Simulation summary

[r2SCAN on r2SCAN+rVV10 geometries] pristine (010) facet of Pnma NiSi (smallest lattice constant b), N atom (bonded to O, and to Si and Ni of the surface) of intact adsorbed NO, surface coverage 0.89 nm⁻² (remark: the thin slab distorts; the surface is metastable, as it has a lower form; at best metastable, as a reacted form is lower): Bader atomic charge q(N) in the electronic ground state = -0.93 e, Bader charge on core-ionised N, counting the hole's positive charge = -0.88 e, extra electrons in the adsorbate's Bader volumes with the core hole relative to the ground state (overestimate of charge transfer) = 0.77
[r2SCAN] amorphous HfO2 film with TiN(001) top and bottom electrodes and 5.2 × 10¹⁴ cm⁻² of extra oxygen, N atom (bonded to 1 Si at 1.74 Å and 3 Ti at 2.03 to 2.11 Å; bonded to the added Si; in the electrode's outer plane) at Si on Ti's site (0.9 Å outside the electrode's outer plane) in a stack (remark: one small model of the interface; the stack has a lower, rebuilt form; includes a wider rearrangement of the stack; atoms move off their sites): net atomic charge of N from Bader analysis of the ground state = -1.90 e
[r2SCAN] wurtzite GaN (P63mc), H interstitial defect complexed with a B atom occupying a Ga lattice site, defect charge of +1: average Bader charge of 3 N atoms 1.8 Å from the defect center = -1.82 e, q_Bader(N) for one atom 1.9 Å from the defect center = -1.48 e, average Bader charge of 4 Ga atoms 3.0 Å from the defect center = 1.62 e, average Bader charge of 3 Ga atoms 3.1 Å from the defect center = 1.61 e, q_Bader(N) for one atom 3.1 Å from the defect center = -1.60 e, average Bader charge of 2 Ga atoms 3.4 Å from the defect center = 1.61 e
[r2SCAN on r2SCAN+rVV10 geometries] amorphous SiO2 with 4.1 Si-CH3 groups/nm², N atom (in a molecule with no bond to the surface; bonded to 2 C) of intact adsorbed 1,2,4-triazole, surface coverage 0.69 nm⁻² (remark: one small patch, and a learned potential made the glass): Bader atomic charge q(N) in the electronic ground state = -1.28 e, Bader charge on core-ionised N, counting the hole's positive charge = -1.13 e, extra electrons in the adsorbate's Bader volumes with the core hole relative to the ground state (overestimate of charge transfer) = 0.10